r2SCAN+rVV10 gives SnPBr (P41) an energy of formation of -0.38 eV per atom.
r2SCAN meta-GGA gives Ta2W6CoAl (P4/mmm) an energy of formation of 0.04 eV per atom.
r2SCAN meta-GGA predicts that MoGaAl (I41/amd) has an energy of formation of -0.26 eV per atom.
r2SCAN+D4 gives TaTe2 (P-1) an energy of formation of -0.42 eV per atom.
r2SCAN meta-GGA predicts that GaSiHSe (Pnma) has an energy of formation of -0.31 eV per atom.
r2SCAN meta-GGA predicts that stannite-type Ag2ZnSnS4 has an energy of formation of -0.48 eV per atom.
r2SCAN meta-GGA gives GdPaHf6O16 (P1) an energy of formation of -3.79 eV per atom.
r2SCAN meta-GGA gives MnZnSb (P21/m) an energy of formation of -0.13 eV per atom.
r2SCAN+rVV10 gives BaScSi3 (P6/mmm) an energy of formation of -0.42 eV per atom.
r2SCAN meta-GGA predicts that ScHfPd2 (Fm-3m) has an energy of formation of -0.74 eV per atom.
r2SCAN+rVV10 gives K5As4 (P21/c) an energy of formation of -0.47 eV per atom. Experimentally, K5As4 (C2/m) has a formation enthalpy of -452.7 kJ/mol (298 K).
r2SCAN meta-GGA predicts that Sn2Te2Se (R-3m) has an energy of formation of -0.27 eV per atom.
r2SCAN+rVV10 gives CsRbWMo2Tc3Sb3Se3 (P21/m) an energy of formation of -0.47 eV per atom.
r2SCAN+U+rVV10 gives CuSiO3 (P4/mbm) an energy of formation of -2.07 eV per atom.
rev-vdW-DF2 predicts that PtSeCl (Pmmn) has an energy of formation of -0.47 eV per atom.
r2SCAN meta-GGA predicts that Zn5Ga16Sn3SbAs23 (P1) has an energy of formation of -0.36 eV per atom.